First-principles data

crystal & case & method & density of states within about 0.2 eV of the Fermi level [states/eV per atom] \\
\hline
TaS₂ & two-dimensional structure, +2% biaxial strain in its plane & DFT (LDA) & 0.806 \\